{"formula": "ordered InAs₀.₈₇₅Sb₀.₁₂₅", "sg": "P-4m2", "case": "titanium atom occupying an indium lattice site (next to 3 As and 1 Sb), 1 out of 16", "xc": "DFT-LDA", "total magnetic moment per cell [Bohr magnetons]": 0.926, "highest spin magnetic moment among all atomic sites [Bohr magnetons]": 0.932}
{"formula": "ordered Ga₀.₅Al₀.₅As", "sg": "P3m1", "case": "neutral missing arsenic atom (site 2 of 6), 36 atoms/cell", "xc": "r2SCAN meta-GGA", "remark": "doubtful: the moment doesn't fit the electron count, so bands are partly filled on this k-mesh", "total magnetic moment per cell [Bohr magnetons]": 0.875, "highest spin magnetic moment among all atomic sites [Bohr magnetons]": 0.110}